DFT results

GGA-PBE run on Mn5Zn5B2 (manganese zinc boride) (space group C2) finished: calculated lowest unoccupied minus highest occupied band energy on the Brillouin-zone sampling grid (can exceed the band gap, 0 if smaller than 0.1 eV) = 0.00 eV
PBE+U run on Eu2Cu3As4 (space group Ibam) finished: calculated lowest unoccupied minus highest occupied band energy on the Brillouin-zone sampling grid (can exceed the band gap, 0 if smaller than 0.1 eV) = 0.00 eV